Calculated properties

## Li2Sc3Zr5N9 (P2/m)
r2SCAN results
energy above competing phases: 13 meV/atom
states at Fermi level: 0.18 per eV per atom

## Hg3Te2Se (Imm2), (130) face
r2SCAN+rVV10 results
ionization potential: 5.23 eV

## KNa10Al11O22 (Cm)
HSE06 results
calculated least direct gap: 4.54 eV

## La2Mo2O9 (P1)
r2SCAN results
net moment: 0.00 μB per atom

## BaSnF4 (P4/nmm)
the RPA on parting layers (on PBEsol's orbitals, with r2SCAN+rVV10's spacing and relaxation) results
exfoliation energy by the RPA: 11.0 meV/Å²

## HfCo2B2 (I4/mmm)
r2SCAN results
density: 10.56 g/cm³
energy above competing phases: 14 meV/atom
cohesive energy: 6.27 eV/atom
states at Fermi level: 0.32 per eV per atom

## Zn2PdO3 (P4_2/mmc), (102) face
r2SCAN results
remark: may be polar
surface energy: 1.38 J/m²

## MgHgS2 (I-42d)
r2SCAN results
volume: 24.2 Å³ per atom

## K4Mg2SiAs4 (I-42m)
r2SCAN+rVV10 results
bulk modulus: 29 GPa

## Hf4C3O (Pm-3m)
PBEsol results
energy of formation: -1.42 eV per atom

## MgGaIO6 (P42nm), (110) surface
band alignment in G0W0 (on r2SCAN's bands) results
ionisation energy by G0W0: 10.13 eV
electron affinity by G0W0 at the most stable face: 6.48 eV

## Ti11Mo10Al59 (P2/m)
r2SCAN results
shear modulus: 103 GPa
Young's modulus: 245 GPa

## Th5Be4Ga2Si5 (P3m1)
r2SCAN results
energy of formation: -0.61 eV per atom

## CaTb2Al2GeTe8 (P21/m), (100) surface
r2SCAN+rVV10 results
surface energy: 0.37 J/m²

## GdFeO3-type YVO3
r2SCAN results
density: 5.56 g/cm³
energy above competing phases: -41 meV/atom
cohesive energy: 6.77 eV/atom

## Rb2Sc6Te9 (P-62m), (0001) face
r2SCAN+rVV10 results
surface energy: 0.32 J/m²

## Sc2CuC (P4/nmm)
r2SCAN results
energy of formation: -0.41 eV per atom

## Ca3PbO (P63/mmc), interstitial H
a hydrogen-like model (on r2SCAN's band mass) results
remark: a hydrogen-like estimate
defect's acceptor level by HSE06, above the valence-band top: 0.00 eV
defect's deepest level by HSE06, from the nearer band edge: 0.00 eV

## B2O3 (P-4)
r2SCANh results
calculated band gap: 7.30 eV
experimental value: B2O3 (phase not stated): band gap 9.0 eV

## karrooite (MgTi2O5), (011) face
r2SCAN results
surface energy: 1.05 J/m²

## 1T-NiTe2 (P-3m1)
r2SCAN results
shear modulus: 20 GPa
Young's modulus: 53 GPa

## Na5Bi6Te12 (P2/m)
r2SCAN+rVV10 results
volume: 32.8 Å³ per atom

## Cu2TiO3 (C2/m)
r2SCAN results
shear modulus: 16 GPa
Young's modulus: 47 GPa

## Ba2Ti7O10 (I4/mmm)
r2SCAN results
remark: the magnetic order is undecided
largest atomic moment: 0.21 μB
magnetisation: 0.10 T
size of the spin polarisation at Fermi level: 17 %
lead of parallel spins over the best other order: 0.0 meV per magnetic atom